Relaxed structures from a DFT study of Re on Al's site in YAl3N4 (Cm)

They can include metastable forms and reference structures, such as a clean host or a free molecule. Learned potentials proposed many of the starting structures, and made any amorphous part.

A periodic cell (Al53N72ReY18, atomic moments summing to 1.8 μB), relaxed in r2SCAN with forces of up to 0.12 eV/Å left:
144
Lattice="-6.4205 -3.2708 -10.0826 -5.9223 -11.4476 0.0128 -11.8446 6.5415 0.0256" pbc="T T T"
Y -6.447 -3.269 -10.051
Y -18.198 -0.023 -10.056
Y -12.202 -4.885 -10.005
Y -12.218 -1.639 -10.009
N -9.621 -5.069 -8.785
N -9.623 -1.464 -8.798
N -12.216 -13.051 -8.72
N -12.233 -9.822 -8.741
N -18.142 -8.159 -8.706
N -12.246 -6.589 -8.734
N -18.121 -4.903 -8.701
N -18.123 -1.659 -8.706
N -12.254 0.06 -8.73
N -18.13 1.615 -8.699
N -15.479 -9.762 -8.631
N -21.395 -8.175 -8.568
N -9.546 -8.233 -8.628
N -15.462 -6.525 -8.6
N -21.38 -4.92 -8.584
N -15.427 -3.263 -8.589
N -12.077 -3.26 -8.638
N -15.467 0.003 -8.586
Al -10.525 -9.834 -8.002
Al -16.43 -8.151 -7.972
Al -10.529 -6.604 -8.022
Al -22.348 -6.53 -8.01
Al -16.408 -4.895 -7.966
Al -16.413 -1.647 -7.968
Al -10.534 0.067 -8.023
Al -16.418 1.628 -8.016
Al -10.249 -3.265 -7.915
Al -7.894 -4.969 -7.785
Al -7.901 -1.569 -7.785
Al -13.726 -9.792 -7.64
Al -19.607 -8.169 -7.585
Al -13.701 -6.541 -7.612
Al -19.603 -4.908 -7.593
Al -13.616 -3.266 -7.603
Al -19.629 -1.664 -7.624
Al -13.695 0.013 -7.597
N -8.326 -3.269 -7.233
N -13.632 -11.444 -6.658
N -7.688 -6.551 -6.682
N -13.594 -8.178 -6.624
N -19.495 -6.536 -6.593
N -13.543 -4.903 -6.626
N -19.488 -3.276 -6.61
N -13.547 -1.629 -6.618
N -13.586 1.649 -6.599
N -11.098 -9.818 -6.137
N -16.986 -8.172 -6.105
N -11.084 -6.55 -6.148
N -16.975 -4.902 -6.102
N -16.99 -1.634 -6.103
N -5.216 -1.592 -6.15
N -11.073 0.012 -6.143
N -17.061 1.593 -6.123
N -11.006 -3.264 -6.026
Al -12.032 -11.396 -5.615
Al -11.973 -8.169 -5.616
Al -6.096 -6.599 -5.631
Al -17.861 -6.535 -5.579
Al -11.92 -4.878 -5.601
Al -17.872 -3.278 -5.586
Al -11.918 -1.652 -5.595
Al -11.947 1.638 -5.6
Re -5.722 -3.272 -5.31
Y -9.162 -9.823 -5.05
Y -9.176 -6.528 -5.062
Y -8.935 -3.256 -5.123
Y -15.064 -8.179 -4.994
Y -15.04 -4.896 -5.019
Y -15.05 -1.629 -5.019
Y -9.168 0 -5.021
Y -15.069 1.673 -4.982
Y -15.059 4.853 -4.985
N -8.949 -11.461 -3.713
N -8.972 -8.17 -3.729
N -14.879 -6.526 -3.668
N -8.958 -4.884 -3.723
N -14.889 -3.263 -3.665
N -8.931 -1.65 -3.687
N -14.869 0.009 -3.678
N -8.926 1.627 -3.672
N -12.223 -8.162 -3.578
N -6.297 -6.539 -3.588
N -18.14 -3.267 -3.552
N -6.294 0 -3.589
N -12.153 1.614 -3.551
N -14.739 3.26 -3.616
N -18.092 -6.534 -3.535
N -12.22 -4.901 -3.549
N -12.207 -1.628 -3.54
N -6.245 -3.281 -3.424
Al -7.274 -8.178 -2.979
Al -13.177 -6.527 -2.936
Al -7.308 -4.968 -2.919
Al -19.095 -4.911 -2.927
Al -13.18 -3.265 -2.932
Al -7.275 -1.568 -2.877
Al -13.161 -0.003 -2.933
Al -7.23 1.65 -2.921
Al -13.068 3.255 -2.91
Al -10.459 -8.16 -2.61
Al -10.44 -4.876 -2.603
Al -16.376 -3.272 -2.56
Al -10.425 -1.649 -2.585
Al -16.346 -0.004 -2.565
Al -4.515 0.001 -2.615
Al -10.403 1.617 -2.561
Al -16.347 -6.53 -2.546
Al -4.377 -3.281 -2.535
N -10.347 -9.804 -1.66
N -10.332 -6.528 -1.624
N -4.36 -4.922 -1.6
N -10.297 -3.263 -1.582
N -16.239 -1.63 -1.583
N -4.385 -1.63 -1.645
N -10.268 -0.013 -1.58
N -10.293 3.262 -1.594
N -16.272 -4.897 -1.547
N -7.832 -8.149 -1.131
N -13.765 -6.529 -1.061
N -7.837 -4.908 -1.08
N -13.749 -3.273 -1.054
N -13.724 -0.017 -1.06
N -1.918 0.011 -1.106
N -13.697 3.246 -1.054
N -7.757 -1.622 -1.023
N -7.762 1.639 -1.04
Al -8.743 -9.771 -0.629
Al -8.736 -6.534 -0.578
Al -2.782 -1.665 -0.614
Al -14.631 -1.637 -0.553
Al -8.68 3.262 -0.556
Al -14.649 -4.898 -0.549
Al -8.69 -3.251 -0.543
Al -8.665 0.008 -0.527
Al -14.603 1.614 -0.536
Y -5.921 -8.171 -0.027
Y -11.829 -6.509 -0.004
Y -5.899 -4.919 -0.022
Y -11.81 -3.26 0.018
Y -11.79 -0.011 0.012

A periodic cell (Al53N72ReY18, charge +4), relaxed in r2SCAN:
144
Lattice="-6.4205 -3.2708 -10.0826 -5.9223 -11.4476 0.0128 -11.8446 6.5415 0.0256" pbc="T T T"
Y -24.139 -8.157 -10.024
Y -18.191 -3.281 -10.035
N -12.19 -6.545 -8.768
N -12.195 -3.286 -8.761
N -12.205 0.001 -8.755
N -12.157 -13.061 -8.673
N -12.187 -9.804 -8.726
N -18.125 -8.183 -8.721
N -18.11 -4.922 -8.7
N -18.127 -1.593 -8.723
N -18.095 1.609 -8.7
N -15.445 -9.813 -8.612
N -21.363 -8.18 -8.618
N -9.502 -8.193 -8.571
N -15.442 -6.546 -8.639
N -21.351 -4.904 -8.585
N -9.494 -4.897 -8.578
N -15.468 -3.263 -8.636
N -9.517 -1.627 -8.606
N -15.433 -0.002 -8.617
Al -22.239 -6.533 -8.108
Al -16.329 1.618 -8.145
Al -10.493 -9.821 -7.967
Al -16.416 -8.173 -7.996
Al -10.517 -6.56 -7.991
Al -16.397 -4.917 -7.983
Al -10.525 -3.257 -7.986
Al -16.41 -1.625 -7.987
Al -10.52 0.023 -8.009
Al -7.772 -5.02 -7.69
Al -13.69 -3.28 -7.651
Al -7.796 -1.508 -7.714
Al -13.69 -9.782 -7.64
Al -19.574 -8.177 -7.595
Al -13.677 -6.541 -7.643
Al -19.575 -4.898 -7.593
Al -19.582 -1.656 -7.587
Al -13.662 -0.016 -7.625
N -13.563 -4.905 -6.668
N -7.582 -3.265 -6.721
N -13.565 -1.653 -6.661
N -13.553 -11.435 -6.609
N -13.562 -8.175 -6.644
N -19.516 -6.538 -6.604
N -7.625 -6.541 -6.601
N -19.458 -3.269 -6.603
N -13.606 1.627 -6.632
N -11.09 -6.546 -6.151
N -11.105 0.005 -6.161
N -11.04 -9.822 -6.096
N -17.008 -8.178 -6.131
N -16.969 -4.911 -6.115
N -11.046 -3.269 -6.131
N -5.23 -1.71 -6.111
N -16.962 -1.624 -6.099
N -17.083 1.71 -6.1
Al -11.965 -8.168 -5.606
Al -17.858 -6.532 -5.612
Al -11.963 -4.903 -5.63
Al -17.843 -3.29 -5.584
Re -6.071 -3.27 -5.621
Al -11.959 -1.641 -5.629
Al -11.962 1.637 -5.635
Al -12.022 -11.312 -5.522
Al -6.09 -6.678 -5.526
Y -9.21 0.028 -5.07
Y -9.121 -13.065 -5.001
Y -9.096 -9.809 -5.006
Y -15.077 -8.17 -5.044
Y -9.203 -6.569 -5.049
Y -15.036 -4.911 -5.031
Y -9.135 -3.275 -5.033
Y -15.014 -1.643 -5.012
Y -15.054 1.618 -5.002
N -6.643 -3.272 -3.889
N -8.949 -11.459 -3.662
N -8.968 -8.165 -3.673
N -14.903 -6.552 -3.687
N -9.046 -4.924 -3.717
N -14.908 -3.278 -3.677
N -9.048 -1.617 -3.732
N -14.881 0.015 -3.664
N -8.97 1.635 -3.709
N -14.776 3.266 -3.723
N -12.223 -8.178 -3.575
N -18.121 -6.524 -3.562
N -6.3 -6.533 -3.56
N -12.252 -4.913 -3.59
N -12.255 -1.64 -3.59
N -6.304 -0.006 -3.568
N -12.195 1.619 -3.587
N -18.152 -3.262 -3.548
Al -13.202 -6.548 -2.959
Al -13.199 -3.281 -2.951
Al -7.286 1.676 -2.951
Al -13.04 3.269 -3.026
Al -7.277 -8.202 -2.924
Al -7.4 -5.043 -2.934
Al -19.077 -4.899 -2.907
Al -7.405 -1.493 -2.944
Al -13.165 -0.007 -2.929
Al -10.467 -8.172 -2.576
Al -16.366 -6.532 -2.573
Al -10.523 -4.912 -2.588
Al -16.384 -3.265 -2.575
Al -10.518 -1.64 -2.597
Al -4.504 0.005 -2.562
Al -10.441 1.621 -2.588
Al -16.341 0.001 -2.538
Al -3.752 -3.276 -2.142
N -10.328 -9.811 -1.589
N -10.351 -6.539 -1.596
N -16.277 -4.9 -1.584
N -10.356 -3.273 -1.624
N -16.243 -1.631 -1.576
N -4.329 -1.607 -1.553
N -10.344 -0.011 -1.619
N -10.385 3.265 -1.597
N -4.327 -4.938 -1.543
N -7.827 -8.162 -1.064
N -13.789 -6.554 -1.093
N -7.853 -4.907 -1.107
N -13.754 -3.284 -1.081
N -7.856 -1.632 -1.119
N -1.868 0.041 -1.058
N -7.861 1.639 -1.101
N -13.895 3.272 -1.111
N -13.703 -0.033 -1.043
Al -8.721 -9.783 -0.568
Al -8.751 -6.544 -0.556
Al -14.636 -4.909 -0.623
Al -8.753 -3.271 -0.589
Al -14.616 -1.654 -0.573
Al -8.744 0.009 -0.576
Al -8.746 3.264 -0.597
Al -2.774 -1.511 -0.464
Al -14.612 1.506 -0.417
Y -5.892 -8.163 0.002
Y -11.866 -6.538 0
Y -5.92 -4.911 -0.023
Y -11.829 -3.272 0.017
Y -5.927 -1.645 -0.036
Y -5.934 1.636 -0.013
Y -11.911 3.265 -0.029

A periodic cell (Al53N72ReY18, charge +2, atomic moments summing to 1.8 μB), relaxed in r2SCAN with forces of up to 0.13 eV/Å left:
144
Lattice="-6.4205 -3.2708 -10.0826 -5.9223 -11.4476 0.0128 -11.8446 6.5415 0.0256" pbc="T T T"
Y -24.128 -8.161 -10.035
Y -18.193 -3.293 -10.04
N -12.191 -6.54 -8.761
N -12.194 -3.286 -8.752
N -18.116 1.591 -8.75
N -12.179 -13.042 -8.732
N -12.198 -9.789 -8.736
N -18.138 -8.182 -8.709
N -18.117 -4.927 -8.697
N -18.128 -1.618 -8.722
N -12.207 0.001 -8.742
N -15.459 -9.806 -8.621
N -21.393 -8.179 -8.595
N -9.512 -8.193 -8.581
N -15.45 -6.547 -8.631
N -21.365 -4.899 -8.59
N -9.502 -4.896 -8.582
N -15.463 -3.273 -8.629
N -9.523 -1.627 -8.619
N -15.441 -0.009 -8.61
Al -16.392 1.603 -8.062
Al -10.504 -9.815 -7.976
Al -16.424 -8.175 -7.986
Al -22.306 -6.517 -8.03
Al -10.506 -6.547 -7.991
Al -16.404 -4.919 -7.977
Al -10.507 -3.257 -7.988
Al -16.413 -1.633 -7.985
Al -10.507 0.012 -8.007
Al -7.741 -4.965 -7.66
Al -7.765 -1.566 -7.684
Al -13.697 -9.787 -7.644
Al -19.608 -8.179 -7.595
Al -13.677 -6.539 -7.64
Al -19.596 -4.909 -7.596
Al -13.686 -3.278 -7.645
Al -19.592 -1.659 -7.592
Al -13.675 -0.01 -7.619
N -13.559 -4.904 -6.658
N -7.565 -3.265 -6.744
N -13.56 -1.653 -6.652
N -13.579 -11.423 -6.634
N -13.567 -8.169 -6.645
N -7.651 -6.557 -6.63
N -19.51 -6.541 -6.6
N -19.468 -3.279 -6.608
N -13.597 1.627 -6.623
N -5.198 -1.579 -6.16
N -11.092 0.004 -6.152
N -17.055 1.585 -6.154
N -11.053 -9.804 -6.11
N -17.001 -8.18 -6.12
N -11.086 -6.541 -6.145
N -16.967 -4.914 -6.111
N -11.039 -3.267 -6.128
N -16.971 -1.642 -6.108
Al -12 -11.363 -5.583
Al -11.962 -8.168 -5.611
Al -6.069 -6.625 -5.592
Al -17.865 -6.536 -5.605
Al -11.951 -4.898 -5.623
Al -17.851 -3.288 -5.589
Al -11.949 -1.642 -5.622
Al -11.962 1.632 -5.626
Re -5.983 -3.267 -5.52
Y -9.186 -6.567 -5.051
Y -9.096 -3.275 -5.065
Y -9.19 0.025 -5.062
Y -9.114 -9.827 -5.02
Y -15.068 -8.17 -5.035
Y -15.037 -4.908 -5.026
Y -15.03 -1.625 -5.02
Y -3.235 -1.646 -5.032
Y -15.094 1.648 -5.02
N -6.587 -3.272 -3.766
N -8.952 -11.472 -3.675
N -8.974 -8.182 -3.687
N -14.888 -6.548 -3.684
N -9.041 -4.918 -3.724
N -14.905 -3.263 -3.684
N -9.038 -1.628 -3.732
N -14.882 0.03 -3.675
N -8.959 1.639 -3.702
N -14.73 3.265 -3.709
N -12.221 -8.178 -3.571
N -18.092 -6.522 -3.551
N -6.309 -6.534 -3.571
N -12.252 -4.906 -3.582
N -18.149 -3.267 -3.551
N -12.251 -1.636 -3.581
N -6.307 -0.008 -3.571
N -12.167 1.615 -3.572
Al -7.374 -4.991 -2.954
Al -7.372 -1.549 -2.958
Al -7.27 1.655 -2.952
Al -13.023 3.269 -3.02
Al -7.276 -8.19 -2.945
Al -13.192 -6.547 -2.946
Al -19.085 -4.906 -2.916
Al -13.203 -3.272 -2.945
Al -13.172 0.003 -2.935
Al -10.463 -8.178 -2.58
Al -16.349 -6.53 -2.563
Al -10.509 -4.907 -2.596
Al -16.379 -3.264 -2.575
Al -10.501 -1.642 -2.6
Al -16.352 0.006 -2.557
Al -4.508 -0.004 -2.576
Al -10.425 1.62 -2.58
Al -3.752 -3.275 -2.16
N -10.327 -9.817 -1.594
N -10.354 -6.539 -1.604
N -16.253 -4.895 -1.588
N -10.355 -3.272 -1.615
N -16.241 -1.627 -1.587
N -10.33 -0.013 -1.612
N -10.363 3.266 -1.593
N -4.325 -4.939 -1.547
N -4.321 -1.608 -1.55
N -7.839 -8.159 -1.081
N -13.777 -6.551 -1.076
N -7.853 -4.906 -1.11
N -13.757 -3.28 -1.072
N -7.848 -1.638 -1.113
N -1.865 0.038 -1.068
N -7.848 1.636 -1.089
N -13.892 3.268 -1.098
N -13.704 -0.033 -1.045
Al -8.716 -9.788 -0.566
Al -8.749 -6.539 -0.569
Al -14.638 -4.908 -0.581
Al -8.746 -3.271 -0.587
Al -14.629 -1.652 -0.558
Al -8.73 0.002 -0.575
Al -8.739 3.265 -0.57
Al -2.766 -1.515 -0.458
Al -14.614 1.51 -0.424
Y -5.904 -8.15 -0.015
Y -11.851 -6.538 0.011
Y -5.919 -4.894 -0.028
Y -11.833 -3.278 0.02
Y -5.915 -1.644 -0.032
Y -5.919 1.64 -0.004
Y -11.906 3.245 -0.031

A periodic cell (Al53N72ReY18, charge -2), relaxed in r2SCAN:
144
Lattice="-6.4205 -3.2708 -10.0826 -5.9223 -11.4476 0.0128 -11.8446 6.5415 0.0256" pbc="T T T"
Y -6.422 -3.271 -10.05
Y -18.233 -6.524 -10.049
Y -12.171 -4.896 -10.026
Y -12.188 -1.648 -9.997
Y -18.142 -0.017 -10.034
N -12.22 -9.797 -8.766
N -9.601 -5.083 -8.8
N -9.608 -1.457 -8.812
N -12.199 -13.04 -8.741
N -18.119 -8.156 -8.7
N -12.23 -6.592 -8.74
N -18.101 -4.894 -8.693
N -18.098 -1.666 -8.692
N -12.231 0.051 -8.724
N -18.105 1.621 -8.699
N -15.468 -9.764 -8.62
N -21.375 -8.171 -8.572
N -9.526 -8.23 -8.631
N -15.446 -6.52 -8.578
N -21.365 -4.907 -8.595
N -15.402 -3.261 -8.567
N -12.05 -3.278 -8.633
N -15.446 -0.006 -8.591
Al -10.514 -9.824 -8.015
Al -16.41 -8.15 -7.961
Al -10.51 -6.605 -8.032
Al -22.345 -6.523 -7.963
Al -16.392 -4.889 -7.957
Al -16.393 -1.649 -7.953
Al -10.509 0.06 -8.015
Al -16.408 1.631 -7.955
Al -10.214 -3.277 -7.891
Al -7.87 -4.965 -7.793
Al -7.875 -1.573 -7.796
Al -13.699 -9.788 -7.646
Al -19.599 -8.169 -7.58
Al -13.672 -6.534 -7.608
Al -19.595 -4.912 -7.589
Al -13.583 -3.268 -7.596
Al -19.613 -1.659 -7.621
Al -13.673 0.012 -7.588
N -8.321 -3.268 -7.261
N -13.612 -11.443 -6.679
N -7.666 -6.546 -6.694
N -13.578 -8.174 -6.622
N -19.456 -6.536 -6.604
N -13.499 -4.9 -6.614
N -19.471 -3.276 -6.607
N -13.499 -1.635 -6.609
N -13.545 1.648 -6.61
N -11.099 -9.81 -6.152
N -5.129 -1.548 -6.16
N -16.957 -8.171 -6.096
N -11.061 -6.553 -6.148
N -16.949 -4.896 -6.094
N -16.977 -1.64 -6.096
N -11.038 0.011 -6.134
N -16.966 1.548 -6.12
N -10.92 -3.267 -5.999
Al -11.992 -11.44 -5.642
Al -11.952 -8.169 -5.619
Al -6.054 -6.554 -5.647
Al -17.84 -6.532 -5.574
Al -11.864 -4.862 -5.59
Al -17.857 -3.271 -5.58
Al -11.86 -1.67 -5.583
Al -11.923 1.634 -5.596
Re -5.615 -3.271 -5.181
Y -9.165 -9.843 -5.063
Y -9.144 -6.53 -5.066
Y -8.71 -3.258 -5.085
Y -15.04 -8.177 -4.983
Y -15.008 -4.889 -5.021
Y -15.03 -1.607 -5.029
Y -9.127 -0.007 -5.022
Y -15.032 1.706 -4.957
Y -15.032 4.831 -4.968
N -8.93 -11.446 -3.705
N -8.971 -8.183 -3.738
N -14.853 -6.518 -3.668
N -8.994 -4.903 -3.714
N -14.879 -3.251 -3.671
N -8.96 -1.636 -3.674
N -14.853 -0.002 -3.669
N -8.903 1.625 -3.668
N -12.212 -8.163 -3.575
N -6.31 -6.535 -3.577
N -6.297 -0.008 -3.581
N -14.659 3.27 -3.569
N -18.043 -6.517 -3.532
N -12.217 -4.896 -3.537
N -18.123 -3.262 -3.548
N -12.199 -1.63 -3.527
N -12.11 1.602 -3.546
N -6.415 -3.283 -3.298
Al -7.27 -8.171 -2.987
Al -13.158 -6.525 -2.926
Al -19.082 -4.908 -2.928
Al -7.337 -4.948 -2.897
Al -13.175 -3.258 -2.925
Al -7.294 -1.596 -2.851
Al -13.152 0 -2.932
Al -7.207 1.633 -2.917
Al -13.01 3.259 -2.891
Al -4.482 -3.273 -2.708
Al -10.447 -8.17 -2.61
Al -10.448 -4.874 -2.596
Al -16.362 -3.261 -2.56
Al -10.43 -1.652 -2.577
Al -16.345 0.02 -2.579
Al -4.507 -0.023 -2.627
Al -10.378 1.609 -2.558
Al -16.318 -6.516 -2.543
N -10.338 -9.815 -1.661
N -4.364 -1.645 -1.665
N -10.334 -6.539 -1.615
N -4.341 -4.902 -1.628
N -10.299 -3.264 -1.559
N -16.23 -1.62 -1.587
N -10.258 -0.009 -1.557
N -10.26 3.266 -1.602
N -16.247 -4.887 -1.546
N -7.831 -8.15 -1.137
N -13.746 -6.525 -1.052
N -13.742 -3.268 -1.051
N -13.714 -0.013 -1.062
N -1.894 0.006 -1.106
N -7.86 -4.919 -1.049
N -7.766 -1.615 -0.987
N -7.738 1.637 -1.028
N -13.625 3.242 -1.025
Al -8.726 -9.783 -0.637
Al -8.736 -6.54 -0.565
Al -2.765 -1.69 -0.642
Al -14.592 1.637 -0.573
Al -14.64 -4.893 -0.524
Al -8.689 -3.25 -0.522
Al -14.628 -1.627 -0.55
Al -8.655 0.01 -0.505
Al -8.656 3.261 -0.547
Y -5.884 -4.896 -0.065
Y -5.914 -8.164 -0.037
Y -11.818 -6.513 0.015
Y -11.792 -0.006 0.015

A periodic cell (Al53N72ReY18, charge -1, atomic moments summing to 0.9 μB), relaxed in r2SCAN:
144
Lattice="-6.4205 -3.2708 -10.0826 -5.9223 -11.4476 0.0128 -11.8446 6.5415 0.0256" pbc="T T T"
Y -18.234 -6.53 -10.054
Y -6.432 -3.273 -10.059
Y -12.185 -4.891 -10
Y -12.199 -1.641 -9.999
N -9.616 -5.08 -8.791
N -9.62 -1.456 -8.81
N -12.213 -13.046 -8.744
N -12.226 -9.813 -8.747
N -18.133 -8.16 -8.701
N -12.239 -6.591 -8.728
N -18.112 -4.903 -8.693
N -18.113 -1.666 -8.702
N -12.244 0.058 -8.724
N -18.127 1.61 -8.717
N -15.474 -9.762 -8.624
N -21.39 -8.176 -8.575
N -9.536 -8.234 -8.623
N -15.454 -6.524 -8.585
N -21.375 -4.915 -8.591
N -15.415 -3.264 -8.577
N -12.064 -3.265 -8.628
N -15.459 -0.003 -8.591
Al -10.519 -9.834 -8.004
Al -16.422 -8.152 -7.964
Al -10.519 -6.606 -8.02
Al -22.358 -6.53 -7.982
Al -16.4 -4.894 -7.959
Al -16.405 -1.648 -7.963
Al -10.522 0.064 -8.015
Al -16.426 1.627 -7.986
Al -10.229 -3.269 -7.903
Al -7.881 -4.969 -7.794
Al -7.888 -1.57 -7.799
Al -13.713 -9.793 -7.638
Al -19.609 -8.172 -7.585
Al -13.688 -6.537 -7.604
Al -19.604 -4.915 -7.591
Al -13.602 -3.264 -7.596
Al -19.62 -1.665 -7.62
Al -13.688 0.014 -7.593
N -8.324 -3.268 -7.267
N -13.626 -11.447 -6.669
N -7.681 -6.55 -6.691
N -13.586 -8.177 -6.619
N -19.48 -6.54 -6.596
N -13.518 -4.899 -6.617
N -19.481 -3.28 -6.608
N -13.522 -1.63 -6.609
N -13.569 1.648 -6.601
N -5.164 -1.569 -6.172
N -11.098 -9.816 -6.142
N -16.975 -8.173 -6.098
N -11.069 -6.552 -6.142
N -16.964 -4.901 -6.096
N -16.986 -1.638 -6.103
N -11.053 0.013 -6.133
N -17.007 1.569 -6.142
N -10.956 -3.264 -6.01
Al -6.07 -6.564 -5.655
Al -12.006 -11.433 -5.642
Al -11.961 -8.171 -5.613
Al -17.856 -6.536 -5.576
Al -11.889 -4.869 -5.592
Al -17.866 -3.275 -5.584
Al -11.887 -1.66 -5.587
Al -11.939 1.635 -5.595
Re -5.703 -3.273 -5.203
Y -9.164 -9.829 -5.055
Y -9.154 -6.519 -5.059
Y -8.814 -3.255 -5.119
Y -15.055 -8.181 -4.987
Y -15.024 -4.895 -5.019
Y -15.043 -1.618 -5.024
Y -9.143 -0.013 -5.017
Y -15.07 1.68 -4.98
Y -15.064 4.852 -4.987
N -8.942 -11.454 -3.71
N -8.968 -8.17 -3.734
N -14.867 -6.524 -3.669
N -8.968 -4.881 -3.711
N -14.881 -3.256 -3.67
N -8.936 -1.653 -3.672
N -14.862 0.007 -3.672
N -8.912 1.621 -3.67
N -12.216 -8.163 -3.574
N -6.296 -6.534 -3.582
N -18.131 -3.264 -3.55
N -6.289 -0.007 -3.582
N -14.725 3.264 -3.6
N -18.076 -6.529 -3.533
N -12.216 -4.898 -3.541
N -12.2 -1.628 -3.531
N -12.138 1.611 -3.546
N -6.285 -3.281 -3.346
Al -7.268 -8.172 -2.985
Al -13.168 -6.526 -2.931
Al -7.315 -4.965 -2.906
Al -19.09 -4.909 -2.929
Al -13.176 -3.261 -2.927
Al -7.276 -1.573 -2.861
Al -13.157 -0.001 -2.932
Al -7.215 1.64 -2.918
Al -13.057 3.257 -2.907
Al -10.451 -8.162 -2.61
Al -10.441 -4.87 -2.597
Al -16.366 -3.267 -2.561
Al -4.393 -3.278 -2.565
Al -10.423 -1.654 -2.579
Al -16.342 0.006 -2.567
Al -4.508 -0.007 -2.615
Al -10.39 1.613 -2.561
Al -16.335 -6.525 -2.546
N -10.34 -9.805 -1.659
N -10.329 -6.53 -1.619
N -16.257 -4.893 -1.553
N -4.348 -4.917 -1.595
N -10.296 -3.262 -1.563
N -16.23 -1.626 -1.585
N -4.371 -1.631 -1.639
N -10.259 -0.012 -1.57
N -10.273 3.262 -1.6
N -7.829 -8.145 -1.135
N -13.753 -6.528 -1.056
N -7.843 -4.911 -1.063
N -13.745 -3.273 -1.053
N -13.717 -0.017 -1.058
N -1.908 0.01 -1.107
N -7.755 -1.619 -1.002
N -7.746 1.638 -1.032
N -13.675 3.242 -1.045
Al -8.73 -9.773 -0.633
Al -8.734 -6.535 -0.57
Al -2.77 -1.671 -0.616
Al -8.668 3.261 -0.55
Al -14.647 -4.899 -0.535
Al -8.687 -3.249 -0.528
Al -14.627 -1.636 -0.547
Al -8.656 0.01 -0.515
Al -14.595 1.617 -0.537
Y -5.915 -8.166 -0.035
Y -11.822 -6.511 0.006
Y -5.894 -4.909 -0.028
Y -11.787 -0.016 0.014
Y -11.756 3.245 0.026

A periodic cell (Al53N72ReY18, charge +1, atomic moments summing to 0.9 μB), relaxed in r2SCAN:
144
Lattice="-6.4205 -3.2708 -10.0826 -5.9223 -11.4476 0.0128 -11.8446 6.5415 0.0256" pbc="T T T"
Y -12.316 -8.165 -10.064
Y -12.318 -4.898 -10.066
Y -24.172 -8.177 -10.042
N -12.172 -13.04 -8.763
N -12.203 -9.805 -8.721
N -18.126 -8.176 -8.712
N -12.184 -6.531 -8.722
N -18.116 -4.917 -8.714
N -12.18 -3.263 -8.72
N -18.121 -1.651 -8.715
N -12.19 0.004 -8.733
N -18.091 1.593 -8.75
N -15.458 -9.803 -8.617
N -21.382 -8.176 -8.575
N -9.53 -8.185 -8.623
N -15.443 -6.541 -8.609
N -21.363 -4.898 -8.595
N -9.501 -4.903 -8.611
N -15.447 -3.273 -8.608
N -9.507 -1.63 -8.617
N -15.436 -0.011 -8.602
Al -10.497 -9.809 -7.988
Al -16.418 -8.172 -7.975
Al -22.321 -6.515 -8.018
Al -10.479 -6.54 -7.982
Al -16.41 -4.913 -7.976
Al -10.475 -3.263 -7.992
Al -16.414 -1.647 -7.978
Al -10.487 0.007 -7.989
Al -16.394 1.608 -8.032
Al -7.723 -4.953 -7.668
Al -7.729 -1.584 -7.673
Al -13.702 -9.788 -7.633
Al -19.6 -8.178 -7.599
Al -13.673 -6.53 -7.617
Al -19.595 -4.911 -7.605
Al -13.675 -3.268 -7.623
Al -19.615 -1.662 -7.619
Al -13.664 -0.006 -7.615
N -7.508 -3.268 -6.768
N -13.601 -11.417 -6.633
N -13.565 -8.164 -6.634
N -7.673 -6.573 -6.648
N -19.495 -6.543 -6.61
N -13.543 -4.894 -6.635
N -19.48 -3.282 -6.619
N -13.545 -1.643 -6.634
N -13.573 1.632 -6.627
N -5.235 -1.539 -6.156
N -11.061 -9.791 -6.118
N -16.988 -8.179 -6.111
N -11.061 -6.534 -6.124
N -16.976 -4.918 -6.11
N -11.005 -3.266 -6.116
N -16.977 -1.657 -6.106
N -11.071 0.004 -6.13
N -17.079 1.541 -6.129
Al -12.01 -11.357 -5.592
Al -11.952 -8.158 -5.606
Al -6.083 -6.635 -5.607
Al -17.87 -6.545 -5.588
Al -11.929 -4.89 -5.608
Al -17.864 -3.293 -5.593
Al -11.929 -1.643 -5.609
Al -11.953 1.636 -5.604
Re -5.918 -3.27 -5.434
Y -9.027 -3.272 -5.104
Y -3.254 -1.661 -5.07
Y -9.126 -9.825 -5.031
Y -15.06 -8.171 -5.019
Y -9.156 -6.543 -5.023
Y -15.044 -4.905 -5.026
Y -15.039 -1.63 -5.022
Y -9.167 0 -5.027
Y -15.096 1.662 -5.047
N -8.975 -11.48 -3.701
N -8.975 -8.185 -3.69
N -14.886 -6.535 -3.674
N -8.954 -4.874 -3.705
N -14.895 -3.267 -3.678
N -8.955 -1.669 -3.707
N -14.891 0.03 -3.696
N -8.962 1.634 -3.692
N -14.832 3.27 -3.677
N -12.223 -8.171 -3.563
N -6.312 -6.555 -3.57
N -12.219 -4.898 -3.569
N -18.155 -3.28 -3.554
N -12.223 -1.633 -3.571
N -6.307 0.01 -3.566
N -12.2 1.632 -3.562
N -18.126 -6.541 -3.547
N -6.227 -3.271 -3.498
Al -7.277 -8.2 -2.946
Al -13.183 -6.534 -2.938
Al -7.296 -4.972 -2.908
Al -19.111 -4.923 -2.93
Al -13.189 -3.267 -2.942
Al -7.297 -1.569 -2.908
Al -13.184 0.011 -2.948
Al -7.268 1.654 -2.942
Al -13.143 3.27 -2.944
Al -10.457 -8.176 -2.579
Al -16.368 -6.536 -2.566
Al -10.453 -4.888 -2.594
Al -16.379 -3.273 -2.572
Al -10.452 -1.651 -2.593
Al -16.361 -0.002 -2.572
Al -4.518 0.001 -2.586
Al -10.442 1.63 -2.582
Al -4.372 -3.272 -2.506
N -10.329 -9.814 -1.595
N -10.328 -6.529 -1.611
N -16.26 -4.902 -1.576
N -4.393 -4.922 -1.593
N -10.323 -3.27 -1.593
N -16.244 -1.632 -1.598
N -4.39 -1.627 -1.585
N -10.318 -0.011 -1.607
N -10.323 3.268 -1.603
N -7.842 -8.177 -1.082
N -13.755 -6.538 -1.064
N -7.829 -4.911 -1.069
N -13.755 -3.271 -1.068
N -7.829 -1.629 -1.069
N -13.743 -0.004 -1.074
N -1.903 0.003 -1.095
N -7.832 1.638 -1.077
N -13.773 3.268 -1.071
Al -8.717 -9.812 -0.568
Al -8.73 -6.544 -0.561
Al -14.643 -4.904 -0.566
Al -8.721 -3.27 -0.557
Al -14.636 -1.634 -0.566
Al -2.779 -1.623 -0.559
Al -8.722 0.006 -0.557
Al -8.717 3.272 -0.57
Al -14.63 1.616 -0.535
Y -5.904 -8.142 -0.026
Y -11.821 -6.537 0.014
Y -11.827 -3.276 0.015
Y -11.814 -0.016 0.012
Y -5.904 1.638 0.007
Y -11.832 3.236 -0.01
